When VSnS2Se2 (P3m1) ((0001) biaxial strain, ε = +0.8%) is calculated with DFT-LDA, the magnetic moment is 0.17 Bohr magnetons per atom.